Computed values

compound  system  method  remark  result
amorphous oxide with a metal composition of In:Ga:Zn = 2:1:3  Ga atom (bonded to 4 O at 1.83 to 1.88 Å), defect-free, melt-quenched sample 1  LAK on r2SCAN geometries  such values missed their lab check; a learned potential made the glass  quadrupole coupling C_Q of ⁷¹Ga -19.8 MHz
amorphous In-Ga oxide (In:Ga = 1:2)  Ga atom (with a share of the trapped electrons; neighbours O at 1.87, 1.87 and 1.89 Å; nearest metal In at 2.49 Å; 1.61 Å from the defect) at an O vacancy (charge 0; the missing O was bonded to 1 In and 2 Ga; nearest metals Ga at 1.6 Å, Ga at 1.8 Å, In at 2.2 Å, Ga at 3.2 Å and Ga at 3.5 Å)  HSE06 on r2SCAN geometries  such values missed their lab check; a learned potential made the glass; the sign means little, as η is near 1  quadrupole coupling C_Q of ⁷¹Ga 17.1 MHz; field-gradient asymmetry η 0.96
amorphous oxide with a metal composition of In:Ga:Zn = 1:3:2  Ga atom (bonded to 4 O at 1.82 to 1.93 Å), defect-free, melt-quenched sample 5  r2SCAN with semicore states  such values missed their lab check; a learned potential made the glass  quadrupole coupling C_Q of ⁷¹Ga -22.1 MHz
amorphous oxide with a metal composition of In:Ga:Zn = 4:2:3  Ga atom (bonded to 5 O at 1.86 to 2.14 Å), defect-free, melt-quenched sample 3  DFT (r2SCAN)  such values missed their lab check; a learned potential made the glass  quadrupole coupling C_Q of ⁷¹Ga -18.2 MHz; field-gradient asymmetry η 0.52
am-Ga2O3  Ga atom (bonded to 4 O; 3.30 Å from the defect) at an O vacancy (charge 0; the missing O was bonded to 3 Ga; nearest metals Ga at 1.5 Å, Ga at 1.6 Å, Ga at 2.5 Å, Ga at 3.3 Å and Ga at 3.3 Å)  HSE06 on r2SCAN geometries  such values missed their lab check; a learned potential made the glass; the sign means little, as η is near 1  quadrupole coupling C_Q of ⁷¹Ga 11.0 MHz
low-density amorphous InGaZnO4 (5.53 g/cm³)  Ga atom (bonded to 4 O; 3.99 Å from the defect) at interstitial H (charge -1; as a hydroxyl; nearest metals Zn at 2.4 Å, Ga at 2.5 Å, In at 2.5 Å, In at 2.8 Å and Ga at 3.2 Å)  LAK on r2SCAN geometries  such values missed their lab check; a learned potential made the glass; metals trap two of the electrons, and in HSE06 such forms are almost never as stable as charge +1; includes a lasting rearrangement of the glass  quadrupole coupling C_Q of ⁷¹Ga -22.9 MHz
amorphous oxide with a metal composition of In:Ga:Zn = 2:2:1  Ga atom (bonded to 4 O at 1.79 to 1.88 Å), defect-free, melt-quenched sample 5  HSE06 on r2SCAN geometries  such values missed their lab check; a learned potential made the glass; the sign means little, as η is near 1  quadrupole coupling C_Q of ⁷¹Ga -18.4 MHz
amorphous oxide with a metal composition of In:Ga:Zn = 1:2:1  Ga atom (bonded to 5 O; 3.67 Å from the defect) at an O vacancy holding two H (charge 0; as two H on metals; the missing O was bonded to 3 In; nearest metals In at 2.1 Å, In at 2.1 Å, In at 2.1 Å, Ga at 3.2 Å and Zn at 3.7 Å)  HSE06 on r2SCAN geometries  such values missed their lab check; a learned potential made the glass  quadrupole coupling C_Q of ⁷¹Ga -11.4 MHz